Simulation summary

MACE-MPA-0 (machine-learned potential) gives a neutral sulfur vacancy (site 4 of 7) in Ti2Mo2S7Te (P3m1) (36-atom cell, from the pure elements) (remark: doubtful: it includes the strain energy of another functional's geometry) a defect formation energy of 2.47 eV. r2SCAN meta-GGA predicts that a neutral N vacancy (site 4 of 5) in InGa5N5As (Cm) (36-atom cell, from the pure elements) has a defect formation energy of 1.71 eV.